Calculated properties

1. WTi3Si4 (Pm), at a pressure of 7.5 GPa: PBE volume 14 Å³ per atom
2. Y4MgZnTe8 (F-43m), at 0.5 GPa: MACE-MPA-0 (machine-learned potential) volume 35 Å³ per atom
3. Re2MoO9 (Cmmm): MACE-MPA-0 (machine-learned potential) volume 15 Å³ per atom
4. GeSi2N4 (Cc), -0.5% uniaxial strain along [010]: GFN1-xTB (tight binding) volume 11 Å³ per atom
5. VSnSe2S2 (P3m1): PBE+D3(BJ) volume 21 Å³ per atom
6. GeTiO4 (P-421m): PET-OMat-S (machine-learned potential) volume 10 Å³ per atom
7. CrTiSiN (R3m), +1% biaxial strain in the (0001) plane: PBEsol volume 11 Å³ per atom
8. TiVMn2B2 (Fmm2): PBEsol volume 10 Å³ per atom